With PBEsol ΔSCF on r2SCAN+rVV10 geometries, we obtain for a surface Al atom (bonded to 5 O; 1.5 Å below the adsorbate-free surface's top heavy atom) beside reacted CF2 (split into CF (on Al and O) and F (on Al)) on clean (0001)-oriented α-Al2O3 surface (coverage 0.73 per nm²) (remark: its lab check passed, but had no case like this; other products may be lower) an EB(Al 2p3/2) − EB(substrate Al 2p3/2) of 0.35 eV.
With PBEsol ΔSCF on r2SCAN+rVV10 geometries, we obtain for an Al atom (bonded to 3 N, and to Si of the surface) of intact adsorbed Al(NMe2)3 on bare Si(100), with buckled dimers (p(2×2)) (coverage 0.85 per nm²) (remark: not checked against measurements) a core-level Al 2p3/2 binding-energy shift (relative to Al bonded to 3 N in gaseous Al(NMe2)3) of 0.30 eV.
With PBEsol ΔSCF on r2SCAN+rVV10 geometries, we obtain for a surface Al atom (bonded to 6 Ni and 2 Al, and to O of the adsorbate; 0.2 Å above the adsorbate-free surface's top heavy atom) beside intact adsorbed acetic acid on bare NiAl(110) (coverage 1.08 per nm²) (remark: its lab check passed, but had no case like this; at best metastable, as a reacted form is lower) an EB(Al 2p3/2) − EB(substrate Al 2p3/2) of 0.49 eV.
Calculations on an Al atom (bonded to 3 C, and to O of the surface) of intact adsorbed AlEt3 on TMS-functionalized α-cristobalite SiO2(101) with 2.4 O-TMS and 2.4 OH per nm² (coverage 0.61 per nm²) with PBEsol ΔSCF on r2SCAN+rVV10 geometries (remark: not checked against measurements; one of several forms of this termination) yield a ΔBE(Al 2p3/2) relative to Al bound to 3 C in TEAl vapor of -2.07 eV.
Calculations on a surface Al atom (bonded to 3 N, and to N of the adsorbate; 0.1 Å above the adsorbate-free surface's top heavy atom) beside intact adsorbed SiMe3(NMe2) on clean (10-10)-oriented AlN surface (coverage 1.08 per nm²) with HSE06 ΔSCF on r2SCAN+rVV10 geometries (remark: its lab check passed, but had no case like this; at best metastable, as a reacted form is lower) yield an EB(Al 2p3/2) − EB(substrate Al 2p3/2) of 0.45 eV.
With PBEsol ΔSCF on r2SCAN+rVV10 geometries, we obtain for a surface Al atom (bonded to 6 Ru and 4 Al, and to W of the adsorbate; 0.1 Å below the adsorbate-free surface's top heavy atom) beside reacted W(CO)6 (split into C4O4W (on Al and Ru) and 2 × CO (on Ru)) on bare RuAl(110) (coverage 1.00 per nm²) (remark: its lab check passed, but had no case like this; other products may be lower) an EB(Al 2p3/2) − EB(substrate Al 2p3/2) of 0.21 eV.
Calculations on an Al atom (in AlCl2; bonded to 2 Cl, and to 3 Ru of the surface) of reacted AlCl3 (split into AlCl2 (on Ru) and Cl (on Ru)) on bare Ru(0001) (coverage 0.99 per nm²) with PBEsol ΔSCF on r2SCAN+rVV10 geometries (remark: not checked against measurements; other products may be lower) yield an Al 2p3/2 binding energy shift relative to Al bonded to 3 Cl in gas-phase AlCl3, with the work function of the adsorbate-free surface added of -4.27 eV.
With RPBE ΔSCF on r2SCAN+rVV10 geometries, we obtain for an Al atom (in CH3AlCl; bonded to C and Cl, and to 2 O of the surface) of reacted AlMe2Cl (split into CH3AlCl (on Mo and O) and CH3 (on Mo)) on Mo(110), with half a layer of O in threefold hollows (2×1) (coverage 0.89 per nm²) (remark: not checked against measurements; other products may be lower) an Al 2p3/2 binding energy shift relative to Al bonded to 2 C and Cl in gas-phase AlMe2Cl, with the work function of the adsorbate-free surface added of -1.18 eV.